{"compound": "amorphous Si3N4 with 4.3 F and 4.3 NH per nm²", "system": "reaction F* + MoCl5 → Cl* + MoFCl4, 1.16 nm² cell, gas at 10 Pa", "method": "transition-state theory on HSE06-D3(BJ)//r2SCAN+rVV10", "remark": "r2SCAN+rVV10 missed its lab check on sticking probabilities; a lower path may exist; its edge-sharing tetrahedra may be unusually reactive; one patch of a glass that a learned potential made; the slab has a lower form; with estimated vibrations", "log10 of the net turnover frequency in s⁻¹ at 150 °C, neglecting competing reactions": -5.7, "log10 of the net turnover frequency in s⁻¹ at 250 °C, neglecting competing reactions": -4.7, "log10 of the net turnover frequency in s⁻¹ at 350 °C, neglecting competing reactions": -4.0, "log10 of the net turnover frequency in s⁻¹ at 450 °C, neglecting competing reactions": -3.5}
{"compound": "dried a-SiO₂ substrate with strained Si exposed at the surface and free OH at 1.4 groups/nm²", "system": "reaction Si3H8 → SiH(SiH3)2* + H* (opening one of the surface's Si-O bonds), 1.45 nm² cell, gas at 10 Pa", "method": "transition-state theory on r2SCAN+rVV10", "remark": "this method missed its lab check on sticking probabilities; one patch of a glass that a learned potential made; the product can fall back, so it assumes a further step that takes 1 s; the slab has a lower form", "log10 of the net turnover frequency in s⁻¹ at 150 °C, neglecting competing reactions": -1.2, "log10 of the net turnover frequency in s⁻¹ at 250 °C, neglecting competing reactions": -1.2, "log10 of the net turnover frequency in s⁻¹ at 350 °C, neglecting competing reactions": -1.3, "log10 of the net turnover frequency in s⁻¹ at 450 °C, neglecting competing reactions": -2.5}
{"compound": "bare Ru(0001)", "system": "reaction C2F3O2* → C2F3O* + O* at a full inhibitor layer of CF3COOH (bound by CF3COOH → C2O2F3* + ½ H2; 6.3 per nm²), 1.57 nm² cell", "method": "transition-state theory on optB88-vdW//r2SCAN+rVV10", "remark": "r2SCAN+rVV10 missed its lab check on layers' densities and losses; faster ways of decomposing weren't searched; the loss may only thin the layer; the product can fall back, so it assumes a further step that takes 1 s; the products may lie far above their lowest places", "log10 of the net turnover frequency in s⁻¹ at 150 °C, neglecting competing reactions": -10.8, "log10 of the net turnover frequency in s⁻¹ at 250 °C, neglecting competing reactions": -8.7, "log10 of the net turnover frequency in s⁻¹ at 350 °C, neglecting competing reactions": -7.3, "log10 of the net turnover frequency in s⁻¹ at 450 °C, neglecting competing reactions": -6.3}
{"compound": "W(110) (clean surface)", "system": "reaction [C5H7O2]* + Ta(NMe2)5 → NMe2* + [C5H7O2]Ta(NMe2)4* (Ta(NMe2)5 = pentakis(dimethylamido)tantalum) at a full inhibitor layer of acetylacetone (enol) (bound by Hacac → C5H7O2* + ½ H2; 2.7 per nm²), less one molecule per cell,, 1.48 nm² cell, gas at 10 Pa", "method": "transition-state theory on r2SCAN+rVV10", "remark": "not checked against measurements; from a constrained structure, not a true saddle; the final products' energy is unknown; with estimated vibrations", "log10 of the net turnover frequency in s⁻¹ at 150 °C, neglecting competing reactions": -32.2, "log10 of the net turnover frequency in s⁻¹ at 250 °C, neglecting competing reactions": -27.3, "log10 of the net turnover frequency in s⁻¹ at 350 °C, neglecting competing reactions": -23.9}
{"compound": "amorphous Al₂O₃ with 7.2 OH/nm²", "system": "reaction Mo(CO)6 → Mo(CO)5* + CO at a full inhibitor layer of 1-octanethiol (bound by OctSH + OH* → C8H17S* + H2O; 4.5 per nm²), less one molecule per cell,, 1.11 nm² cell, gas at 10 Pa", "method": "transition-state theory on r2SCAN+rVV10", "remark": "not checked against measurements; from a constrained structure, not a true saddle; one patch of a glass that a learned potential made; the final products' energy is unknown; the slab has a lower form; with estimated vibrations", "log10 of the net turnover frequency in s⁻¹ at 150 °C, neglecting competing reactions": -47.2, "log10 of the net turnover frequency in s⁻¹ at 250 °C, neglecting competing reactions": -38.2, "log10 of the net turnover frequency in s⁻¹ at 350 °C, neglecting competing reactions": -32.1}
{"compound": "Cu(111) (clean surface)", "system": "reaction HfCl4 → HfCl3* + Cl* at a full inhibitor layer of butanethiol (bound by BuSH → C4H9S* + ½ H2; 6.1 per nm²), 1.48 nm² cell, gas at 10 Pa", "method": "transition-state theory on r2SCAN+rVV10", "remark": "not checked against measurements; a higher saddle may lie on the way; a product has no bond to the surface, and might desorb; an inhibitor lifts off the surface, over an unknown barrier; includes a rearrangement of the surface; the inhibitors move aside, over an unknown barrier; with estimated vibrations", "log10 of the net turnover frequency in s⁻¹ at 150 °C, neglecting competing reactions": -22.8, "log10 of the net turnover frequency in s⁻¹ at 250 °C, neglecting competing reactions": -18.4, "log10 of the net turnover frequency in s⁻¹ at 350 °C, neglecting competing reactions": -15.7}
{"compound": "clean TiN(100)", "system": "reaction BuSH → SBu* + H* (by S-H scission, with the H going to the surface's N; BuSH = butanethiol), 1.16 nm² cell, gas at 10 Pa", "method": "transition-state theory on optB88-vdW//r2SCAN+rVV10", "remark": "r2SCAN+rVV10 missed its lab check on sticking probabilities; the product can fall back, so it assumes a further step that takes 1 s; with estimated vibrations", "log10 of the net turnover frequency in s⁻¹ at 150 °C, neglecting competing reactions": -2.1, "log10 of the net turnover frequency in s⁻¹ at 250 °C, neglecting competing reactions": -4.3, "log10 of the net turnover frequency in s⁻¹ at 350 °C, neglecting competing reactions": -5.7, "log10 of the net turnover frequency in s⁻¹ at 450 °C, neglecting competing reactions": -6.8}
{"compound": "amorphous HfO₂ with 6.7 OH/nm²", "system": "reaction [C4H9S]* + HfI4 → I* + [C4H9S]HfI3 at a full inhibitor layer of butanethiol (bound by BuSH + OH* → C4H9S* + H2O; 3.3 per nm²), 1.19 nm² cell, gas at 10 Pa", "method": "transition-state theory on rev-vdW-DF2//r2SCAN+rVV10", "remark": "not checked against measurements; from a constrained structure, not a true saddle; in the adsorbed product the ligand only bridges to the surface; one patch of a glass that a learned potential made; with estimated vibrations", "log10 of the net turnover frequency in s⁻¹ at 150 °C, neglecting competing reactions": 2.2, "log10 of the net turnover frequency in s⁻¹ at 250 °C, neglecting competing reactions": 1.4, "log10 of the net turnover frequency in s⁻¹ at 350 °C, neglecting competing reactions": 0.8}